Task: estimate the LDA result for γ-GaSe (under biaxial strain of +2.4% in the (0001) plane, other dimensions fixed) (remark: doubtful: the gap is so narrow that the bands may be inverted).
Answer: directionally averaged hole effective mass (harmonic mean) 0.103 m_e
Experiment gives GaSe (phase not stated) a hole mass of 0.5 m_e (density-of-states, approximate value, p-type, Hall constant).

Task: estimate the optB88-vdW result for Mg2 O3 Zn1 (I4/mmm, no. 139) (-1.6% (001) biaxial strain).
Answer: directionally averaged hole effective mass (harmonic mean) 0.854 m_e, elastic strain energy 5.253 meV atom⁻¹ and half-trace of the in-plane stress tensor (compression negative) -5.638 GPa

Task: estimate the r²SCAN result for 33R-SiC (R3m, no. 160) (+3% axial strain in the [11-20] direction).
Answer: directionally averaged hole effective mass (harmonic mean) 0.668 m_e, elastic strain energy 13.58 meV atom⁻¹ and uniaxial stress (tension positive) 13.84 GPa
Experimentally, unstrained SiC (α, hexagonal, P63mc) has a hole mass of 1 m_e.

Q: What does PBEsol give for monoclinic GaAlO3 (+2.25% shear deformation between [001] and [010])?
A: The directionally averaged hole effective mass (harmonic mean) is 4.026 m_e.

Task: estimate the PBE result for Ba1 Hf1 O6 Sr1 Ti1 (Cm, no. 8) (+2% axial strain in the [001] direction) (remark: doubtful).
Answer: directionally averaged hole effective mass (harmonic mean) 1.391 m_e

Q: What does PBE give for YSc3InN5 (Cm) (+2.4% uniaxial strain along [010])?
A: The directionally averaged hole effective mass (harmonic mean) is 0.561 m_e.

Q: What does PBE give for Ba1 Br2 Ca1 F2 (R3m, no. 160)?
A: The directionally averaged hole effective mass (harmonic mean) is 1.847 m_e.

Task: estimate the PBEsol result for Hf2 O8 Si1 Sn1 (I-4m2, no. 119).
Answer: directionally averaged hole effective mass (harmonic mean) 3.011 m_e

Task: estimate the revPBE result for α-quartz SiO2 (P3_121, no. 152) (-1.2% (0001) biaxial strain) (remark: doubtful).
Answer: directionally averaged hole effective mass (harmonic mean) 3.379 m_e

Q: What does PBEsol give for GeSi5 (Imm2) (+1.2% shear strain between [100] and [001])?
A: The directionally averaged hole effective mass (harmonic mean) is 0.203 m_e, the elastic strain energy is 0.658 meV atom⁻¹ and the shearing stress (τ) is 0.857 GPa.

Task: estimate the PBEsol result for Ge1 N2 O1 Si1 (Cm, no. 8) (under uniaxial strain of +1.5% in the [100] direction, other dimensions fixed) (remark: doubtful).
Answer: directionally averaged hole effective mass (harmonic mean) 2.595 m_e

Q: What does PBE give for Sr2BiNbO6 (I4/m)?
A: The directionally averaged hole effective mass (harmonic mean) is 0.411 m_e.

Task: estimate the PW91 result for Ge3Si3N8 (R3) (remark: doubtful).
Answer: directionally averaged hole effective mass (harmonic mean) 1.340 m_e

Task: estimate the AM05 result for MgZnO2 (P3m1) (-2.4% biaxial strain in the (0001) plane).
Answer: directionally averaged hole effective mass (harmonic mean) 0.843 m_e, elastic strain energy 11.21 meV atom⁻¹ and half-trace of the in-plane stress tensor (compression negative) -6.306 GPa

Task: estimate the BLYP result for B8 MgTe (under biaxial strain of +2% in the (10-10) plane, other dimensions fixed) (remark: doubtful).
Answer: directionally averaged hole effective mass (harmonic mean) 0.266 m_e

Q: What does PBEsol give for ordered Ge0.75Si0.25O2 (R-3, no. 148) (remark: doubtful)?
A: The directionally averaged hole effective mass (harmonic mean) is 0.886 m_e.

Task: estimate the r2SCAN+D3(BJ) result for a 2D sheet of S1 Se1 Sn1 (in-plane ε_xx = ε_yy = +6%).
Answer: directionally averaged hole effective mass (harmonic mean) 1.782 m_e, elastic strain energy 70.96 meV atom⁻¹ and mean in-plane 2D stress (positive = tensile) 4.194 N/m

Task: estimate the SCAN result for SnGeO4 (P2/c) (-1% biaxial strain in the (001) plane) (remark: doubtful).
Answer: directionally averaged hole effective mass (harmonic mean) 2.071 m_e

Task: estimate the LDA result for K1 Li1 O6 Ta2 (R3, no. 146) (remark: doubtful).
Answer: directionally averaged hole effective mass (harmonic mean) 1.965 m_e

Task: estimate the r²SCAN result for O3 Sc2 (R3m, no. 160) (+2.4% axial strain in the [11-20] direction).
Answer: directionally averaged hole effective mass (harmonic mean) 1.013 m_e

Q: What does PW91 give for NaBr (Pm-3m)?
A: The directionally averaged hole effective mass (harmonic mean) is 1.013 m_e.

Q: What does PBE give for MgGaAlO4 (Imma) (+2% biaxial strain in the (001) plane, other dimensions held)?
A: The directionally averaged hole effective mass (harmonic mean) is 1.701 m_e, the elastic strain energy is 8.659 meV atom⁻¹ and the half-trace of the in-plane stress tensor (compression negative) is 6.856 GPa.

Task: estimate the LDA result for GaAl2P3 (P3m1) (on the lattice of GaAl2As3).
Answer: directionally averaged hole effective mass (harmonic mean) 0.233 m_e

Task: estimate the PBE result for Cl2 I1 K3 (P-6m2, no. 187) (under 4 GPa).
Answer: directionally averaged hole effective mass (harmonic mean) 0.813 m_e